First-principles data

* LaYAl2O6 (space group P4/mmm), uniaxially strained by +1.6% along [001]: DFT (PBEsol) minimum optical phonon frequency ω_min at the Γ point (imaginary modes negative) -171.3 cm-1
* KRbAu2 (space group Fm-3m), -2.4% biaxial strain in the (001) plane: DFT (LDA) minimum optical phonon frequency ω_min at the Γ point (imaginary modes negative) 32.67 cm-1
* antiperovskite La3InN, biaxially strained by -2% in the (001) plane: DFT (r2SCAN) minimum optical phonon frequency ω_min at the Γ point (imaginary modes negative) 78.87 cm-1
* HfZr2VN4 (space group Pmm2): PET-OMat-S (machine-learned potential) minimum optical phonon frequency ω_min at the Γ point (imaginary modes negative) 97.59 cm-1
* PbSrHfTiO6 (space group Pmm2): DFT (PBEsol) minimum optical phonon frequency ω_min at the Γ point (imaginary modes negative) 21.44 cm-1
* lanthanum hexaboride (space group Pm-3m), at p = 6 GPa: MACE-MPA-0 (machine-learned potential) minimum optical phonon frequency ω_min at the Γ point (imaginary modes negative) 176.5 cm-1
* ScCd2 (space group P6/mmm), at p = 3 GPa: DFT (PBEsol) minimum optical phonon frequency ω_min at the Γ point (imaginary modes negative) 62.13 cm-1
* Co3GeSi2 (space group Cmmm): PET-OMat-S (machine-learned potential) minimum optical phonon frequency ω_min at the Γ point (imaginary modes negative) 17.95 cm-1
* lanthanum yttrium oxide (space group P3m1): MACE-MPA-0+D3(BJ) (machine-learned potential) minimum optical phonon frequency ω_min at the Γ point (imaginary modes negative) 111.2 cm-1
* CdHgPCl (space group Pmm2), +2.4% biaxial strain in the (010) plane, other dimensions held: MACE-MPA-0 (machine-learned potential) minimum optical phonon frequency ω_min at the Γ point (imaginary modes negative) 47.08 cm-1
* D022 tantalum trialuminide (space group I4/mmm): DFT (r2SCAN) minimum optical phonon frequency ω_min at the Γ point (imaginary modes negative) 163.3 cm-1
* Co2GaAl2 (space group P3m1): MACE-MPA-0 (machine-learned potential) minimum optical phonon frequency ω_min at the Γ point (imaginary modes negative) 144.8 cm-1
* ZrMoN2 (space group P-3m1): PET-MAD-S 1.6 (machine-learned potential) minimum optical phonon frequency ω_min at the Γ point (imaginary modes negative) 159.7 cm-1
* LuScO2Br2 (space group P4mm), -3.6% biaxial (001) strain at constant perpendicular cell length: PBE+D3(BJ) minimum optical phonon frequency ω_min at the Γ point (imaginary modes negative) 66.01 cm-1, mean electronic dielectric constant ε∞ 4.707, directionally averaged long-wavelength refractive index 2.170, birefringence (ne − no) -0.180
* SrCaPBr (space group P4/mmm): WC minimum optical phonon frequency ω_min at the Γ point (imaginary modes negative) 68.95 cm-1
* mercuric fluoride (space group P42/mnm): DFT (LDA) (remark: doubtful: it relaxed to a cell whose proportions differ from the given one's by over 8%) minimum optical phonon frequency ω_min at the Γ point (imaginary modes negative) -102.8 cm-1
* Ge7C (space group P-43m): DFT (r2SCAN) minimum optical phonon frequency ω_min at the Γ point (imaginary modes negative) 93.16 cm-1
* TiMo3N4 (space group P-3m1): MACE-MPA-0 (machine-learned potential) minimum optical phonon frequency ω_min at the Γ point (imaginary modes negative) 107.1 cm-1
* Mg2ZnO3 (space group I4/mmm), +1.5% biaxial (001) strain at constant perpendicular cell length: DFT (PBEsol) minimum optical phonon frequency ω_min at the Γ point (imaginary modes negative) 153.0 cm-1, mean electronic dielectric constant ε∞ 3.903, directionally averaged long-wavelength refractive index 1.976, birefringence (ne − no) -0.035
* MgSn (space group R-3m): DFT (LDA) minimum optical phonon frequency ω_min at the Γ point (imaginary modes negative) 121.5 cm-1
* Ge2CO2 (space group I-4m2), -3% biaxial (001) strain at constant perpendicular cell length: PBE+D3(BJ) minimum optical phonon frequency ω_min at the Γ point (imaginary modes negative) 169.0 cm-1, mean electronic dielectric constant ε∞ 4.922, directionally averaged long-wavelength refractive index 2.219
* Zn4SnSiO8 (space group I-4), -1.5% biaxial (110) strain at constant perpendicular cell length: PET-OMat-S (machine-learned potential) minimum optical phonon frequency ω_min at the Γ point (imaginary modes negative) 79.76 cm-1
* MoO3 (space group Pm-3m): DFT (r2SCAN) minimum optical phonon frequency ω_min at the Γ point (imaginary modes negative) -451.4 cm-1
* low cristobalite (silica): PBEsol+D3(BJ) minimum optical phonon frequency ω_min at the Γ point (imaginary modes negative) 69.25 cm-1
* In2GaP3 (space group I-4m2): MACE-MPA-0 (machine-learned potential) minimum optical phonon frequency ω_min at the Γ point (imaginary modes negative) 68.72 cm-1
* L10 NiFe (space group P4/mmm), +1% biaxial strain in the (001) plane, other dimensions held: EAM (force field) minimum optical phonon frequency ω_min at the Γ point (imaginary modes negative) 348.2 cm-1
* Sr2BiTaO6 (space group Amm2): MACE-MPA-0 (machine-learned potential) minimum optical phonon frequency ω_min at the Γ point (imaginary modes negative) 53.85 cm-1
* Hf3W5N8 (space group Pmm2): PET-OMat-S (machine-learned potential) minimum optical phonon frequency ω_min at the Γ point (imaginary modes negative) 87.33 cm-1
* Cu3CSe (space group Amm2): PET-MAD-S 1.6 (machine-learned potential) minimum optical phonon frequency ω_min at the Γ point (imaginary modes negative) 47.74 cm-1
* CuAlCr4S8 (space group F-43m), biaxially strained by +1.5% in the (001) plane: DFT (PBE) minimum optical phonon frequency ω_min at the Γ point (imaginary modes negative) 115.0 cm-1
* Cd2SeTe (space group R3m): PET-OMat-S (machine-learned potential) minimum optical phonon frequency ω_min at the Γ point (imaginary modes negative) 31.14 cm-1
* YTlS2 (space group P63/mmc): DFT (PBEsol) minimum optical phonon frequency ω_min at the Γ point (imaginary modes negative) 35.90 cm-1, mean electronic dielectric constant ε∞ 7.640, directionally averaged long-wavelength refractive index 2.764, birefringence (ne − no) 0.138